Calculations on NiRuAl₂ (Fm3̄m) with DFT (r2SCAN) yield a modulus of rigidity (G) of 101 GPa and an elastic modulus (E) of 260 GPa.
With DFT (r2SCAN), we obtain for CaZnPb (P6₃mc) a K_0 of 47 GPa.
Calculations on Tl₂Cd₃Se₄ (P3̄m1) with r²SCAN+rVV10 yield a mass density of 6.79 g/cm³, a signed distance to the hull of all other phases (positive above) of 57 meV per atom and a cohesive energy of 2.74 eV atom⁻¹.
Calculations on ZrIBr (P3̄m1) with r²SCAN+rVV10 yield a calculated monolayer E_g,dir − E_g of 0.60 eV, a monolayer ionization potential of 3.75 eV, a vacuum-level shift from one side of a freestanding layer to the other of 0.42 eV, a calculated band gap increase from bulk to freestanding monolayer of 0.60 eV and an isolated-layer net areal moment density m/A of 0 μB per nm².